Calculated properties

LAK with a full core hole on r2SCAN geometries gives an O atom (neighbours Zn at 1.91 Å (which has 4 O), Zn at 1.93 Å (4 O), In at 2.06 Å (5 O)) in a-In–Ga–Zn–O with cation ratio In:Ga:Zn = 1:1:2 (quenched sample no. 7, free of defects, convolved with a 1 eV broadening function, energies calibrated on the observed peak of ZnO) (remark: such values missed their lab check; a learned potential made the glass) a photon energy at which the O K-edge absorption cross section first reaches 0.25 Mb of 531.36 eV, a center of mass of the O K-edge XAS spectrum between 528 and 548 eV of 538.66 eV, an O K-edge XAS peak position (1st of 4 peaks) of 534.2 eV, an O K-edge photoabsorption peak location (no. 2 of 4) of 537.9 eV, an energy position of peak 3 of 4 in the O K-edge absorption spectrum of 541.3 eV and an oxygen K-edge absorption peak energy (4th of 4 peaks) of 547.0 eV.

r2SCAN with a full core hole predicts that an O atom (neighbours Ga at 1.92 Å (which has 3 O), Zn at 1.93 Å (3 O), Zn at 1.94 Å (4 O), Zn at 2.08 Å (4 O); 2.83 Å from the defect) at an O vacancy (charge 0; the missing O was bonded to 2 Ga and 1 Zn; nearest metals Ga at 1.5 Å, Ga at 1.6 Å, Zn at 1.9 Å, Zn at 3.1 Å and Ga at 3.7 Å) in low-density a-InGaZnO4 (ρ = 5.24 g/cm³) (broadened by 1 eV, energy scale aligned to the experimental peak of ZnO) (remark: such values missed their lab check; a learned potential made the glass) has a photon energy at which the O K-edge absorption cross section first reaches 0.25 Mb of 532.34 eV, a center of mass of the O K-edge XAS spectrum between 528 and 548 eV of 538.90 eV, an O K-edge XAS peak position (1st of 4 peaks) of 534.7 eV, an O K-edge photoabsorption peak location (no. 2 of 4) of 536.9 eV, an energy position of peak 3 of 4 in the O K-edge absorption spectrum of 540.1 eV and an oxygen K-edge absorption peak energy (4th of 4 peaks) of 545.4 eV.